Calculated properties

An O atom (in CO; bonded to C) of reacted CO (inserted into a surface Si-Si bond) on (OH + H)/Si(100)-(2×1) (one pair per dimer, all OH on one side of the row) (adsorbed at a surface density of 0.85 × 10¹⁴ per cm²) was studied in r2SCAN ΔSCF on r2SCAN+rVV10 geometries (remark: other products may be lower; less sure, as electrons probably drifted into a level that the hole pulls down), where its O 1s binding energy (referenced to the vacuum level of the adsorbate-free surface, calibrated to one measured line) equals 535.34 eV. acetylacetone (enol) adsorbed on fluorinated bixbyite In2O3(111), with 3.4 bridging F per nm² (coverage 0.56 per nm², reacted: split into C5H7O2 (on In) and H (on O), 1 O-H bond opened) was studied in RPBE-D3//r2SCAN+rVV10 (remark: not checked against measurements; other products may be lower), where its reactive adsorption energy relative to the gas-phase molecule (negative = exothermic) equals -1.25 eV. Within HSE06-D3//r2SCAN+rVV10, SiH2(NEt2)2 adsorbed on hydroxylated bixbyite Y2O3(111), with 3.1 bridging OH per nm² (coverage 0.52 per nm², intact) (remark: not checked against measurements) is found to have an adsorption energy, defined as E(adsorbate/surface) − E(surface) − E(free adsorbate) of -2.40 eV. A C monovacancy (V_C) in 3C-silicon carbide (3C polytype, charge +1, spin 1/2, about Cs symmetry, nucleus: Si with 3 C at 1.86 to 1.90 Å, 3.04 Å from the atom with the most spin) was studied in DFT-HSE06, where its spin density integrated over the atom's Voronoi cell equals 0.143 electrons, its site-projected net spin of s character (PAW sphere) equals 0.012 electrons, its spin-up minus spin-down p occupation in the atom's PAW sphere equals 0.043 electrons and its Nd↑ − Nd↓ in the atom's PAW sphere equals 0.007 electrons. Within LAK + Landauer transport, the asymmetric 77° grain boundary (3 -1 0)/(1 1 0) in δ-Ni2Si (remark: the same calculation in r2SCAN missed its lab check on pure metals' clean boundaries; may depend on the cell's size; may not be converged) is found to have a specific resistance of 1.48 fΩ m², a mean electron reflection probability for incidence from the (3 1̄ 0) grain of 48.4 %, a mean electron reflection probability for incidence from the (1 1 0) grain of 50.4 % and an area-normalized Landauer conductance of 0.3330 ×10¹⁵ S/m². An O atom (bonded to 1 In and 2 Ga; 2.48 Å from the defect) at interstitial H (charge -1; as H on metal; nearest metals Ga at 1.7 Å, In at 2.3 Å, Ga at 2.5 Å, In at 2.8 Å and In at 3.1 Å) in amorphous In-Ga oxide (In:Ga = 1:5) was studied in LAK on r2SCAN geometries (remark: such values missed their lab check; a learned potential made the glass; usually not the lowest form at this charge), where its electric quadrupole coupling constant C_Q of the O-17 nucleus equals 5.05 MHz. the BHCl₂/W(110) adsorption system was studied in rev-vdW-DF2, where its shortest Cl–W bond length between adsorbate and surface equals 2.55 Å, its shortest B–W bond length between adsorbate and surface equals 2.29 Å, its shortest H–W bond length between adsorbate and surface equals 1.96 Å, its adsorbate Cl–B bond length equals 1.89 Å and its adsorbate B–H bond length equals 1.28 Å. Within ωB97M-V//ωB97X-D3(BJ), the gas-phase dissociation GaF(OH)⁻ → Ga(OH) + F⁻ (remark: not checked against measurements) is found to have a ΔE of dissociation at 0 K of 2.31 eV. the 180° ferroelectric domain wall parallel to (100) in the polar orthorhombic (Pca2_1) phase of ZrO₂ (same tetragonal pattern in both domains, no polar-layer offset, 0% strain along a and -3% along b, both perpendicular to the polarization) was studied in LDA on r2SCAN+rVV10 geometries (remark: not checked against measurements), where its domain wall formation energy per unit area equals 289.3 mJ/m² and its energy barrier for collective wall migration by one step (O remains in its cation tetrahedron) equals 75.0 mJ/m². Tetrakis(dimethylamido)hafnium adsorbed on a full inhibitor layer of acetic acid (bound by AcOH → C2H3O2* + H*; 3.2 per nm²) on bare C54-TiSi2(001) (1.57 nm² cell) was studied in rev-vdW-DF2//r2SCAN+rVV10 (remark: not checked against measurements; the slab has a lower form), where its non-dissociative adsorption energy (negative if bound) equals -0.90 eV. Within optB88-vdW//rev-vdW-DF2, NO* → N* + O* on Al/Ir-terminated IrAl(110) (remark: the same calculation in rev-vdW-DF2 missed its lab check) is found to have an activation energy from the adsorbed reactant of 0.31 eV. Within optB88-vdW//r2SCAN+rVV10, the reaction O-H* + HfCp(OMe)3 → O-Hf(C5H5)(OMe)2* + MeOH (HfCp(OMe)3 = (cyclopentadienyl)trimethoxohafnium) on native oxide of Co metal (wurtzite CoO(0001) model, 5.7 bridging OH groups per nm²) (A = 1.40 nm² per cell) (remark: r2SCAN+rVV10 missed its lab check on barriers; includes a rearrangement of the surface; this method nearly closes the oxide's gap) is found to have a transition-state energy relative to the adsorbed state of 0.51 eV. AlN (wurtzite), Ca content 16.7% and Hf content 16.7% of cation sites (stress-free, Al₃₂Ca₈Hf₈N₄₈ SQS supercell, one configuration) was studied in r2SCAN+rVV10, where its mean basal-plane Born effective charge of N (⊥ c) equals -2.70 e and its average Born effective charge of N along the c axis equals -2.83 e. Within r2SCAN-D4//ωB97X-D3(BJ), the gas-phase dissociative ionization e⁻ + ZrCl4(OMe2) → ZrCl3(OMe2) + Cl⁺ + 2 e⁻ (remark: not checked against measurements) is found to have a thermodynamic threshold energy at 0 K of 17.79 eV. Within LAK on r2SCAN geometries, an O atom (bonded to 2 In and 2 Zn; 2.89 Å from the defect) at interstitial H (charge +1; as a hydroxyl; nearest metals Zn at 2.2 Å, Zn at 2.3 Å, In at 2.7 Å, In at 2.7 Å and In at 2.8 Å) in amorphous In-Ga-Zn-O (In:Ga:Zn = 4:1:1) (remark: such values missed their lab check; a learned potential made the glass; includes a lasting rearrangement of the glass) is found to have an electric quadrupole coupling constant C_Q of the O-17 nucleus of -2.64 MHz. A Zn atom (bonded to 4 O at 1.97 to 2.10 Å) in Ga-Zn-O in the amorphous phase (Ga:Zn at. ratio 5:1) (quenched sample no. 2, free of defects) was studied in r2SCAN with semicore states (remark: such values missed their lab check; a learned potential made the glass), where its C_Q(⁶⁷Zn) equals 17.8 MHz. lanthanum oxide (#164) (A-type structure, in shear on (0001) along [-12-10], other stresses relaxed) was studied in RPBE (remark: the indices depend on the axes' setting, which may be turned 180° about c from the usual one), where its true (Cauchy) shear stress when sheared by 40.2% equals 4.09 GPa and its true (Cauchy) shear stress when sheared by 42% equals 3.95 GPa. gaseous AsHPh (name: hydrido(phenyl)arsenic) was studied in B2GP-PLYP-D3(BJ)//ωB97X-D3(BJ) (remark: not checked against measurements), where its vertical ionization energy equals 7.52 eV, its adiabatic ionization energy (AIE) equals 7.46 eV, its electron affinity (vertical) equals 1.36 eV, its adiabatic electron affinity equals 1.43 eV and its anion VDE equals 1.42 eV. Within DFT-HSE06, Mg-site Ce (Ce_Mg) in rock salt magnesium oxide (remark: less sure for a partly filled d or f shell; the host's gap may be too narrow; not checked against measurements) is found to have a double donor level (+2/+1) above Ev of 2.98 eV and a double donor level (+2/+1) below Ec of 3.56 eV. gaseous Hf(NH2NH)F3 was studied in ωB97X-D3(BJ), where its electric dipole moment equals 5.05 D. the ligand exchange reaction [RuO(H₂O)₅]²⁺ + H₂O₂ → [Ru(HO₂)(OH)(H₂O)₄]²⁺ + H₂O in water (ligand, in any protonation state: peroxide) was studied in ωB97M-V/SMD//B3LYP-D4 with no outer waters (remark: not checked against measurements, and ωB97M-V/SMD's mean absolute error on binding constants is 8.1 log units), where its log10(Keq) at T = 25 °C equals 1.5 and its ΔG°_rxn(25 °C) equals -8.5 kJ mol⁻¹. a single Cu adatom at a close-packed step of Al(100) was studied in DFT-PBEsol (remark: the same calculation in r2SCAN+rVV10 missed its lab check on barriers), where its Ea for hopping on the upper terrace equals 1.021 eV, its diffusion barrier for hopping along the lower step edge equals 0.626 eV, its hopping barrier for interlayer transport down the step, measured from the upper-edge site equals 1.171 eV, its saddle-point energy for hopping down the step relative to the terrace-diffusion saddle point equals 0.140 eV, its interlayer diffusion barrier by the exchange (push-out) mechanism, from the upper step edge equals 0.569 eV and its excess energy of the exchange-descent transition state over the terrace-diffusion transition state equals -0.463 eV. the gas-phase proton-transfer reaction Rh(CH₂CHCH₂)₃ + H₂O₂ → Rh(CH₂CHCH₂)₂(OOH) + CH₃CHCH₂ was studied in ωB97M-V//ωB97X-D3(BJ) (remark: this method missed its lab check on transition metals' reaction enthalpies), where its heat of reaction ΔH at 298 K equals 32.2 kJ mol⁻¹, its reaction free energy ΔG at 100 °C and 1 bar equals 24.1 kJ mol⁻¹, its reaction free energy ΔG at 200 °C and 1 bar equals 22.2 kJ mol⁻¹, its reaction free energy ΔG at 300 °C and 1 bar equals 20.3 kJ mol⁻¹ and its reaction free energy ΔG at 400 °C and 1 bar equals 18.5 kJ mol⁻¹. Within B2GP-PLYP-D3(BJ)//ωB97X-D3(BJ), the gas-phase dissociation SiH(NMe2) → Si(NMe2) + H (remark: not checked against measurements) is found to have a BDE(0 K) of 3.12 eV.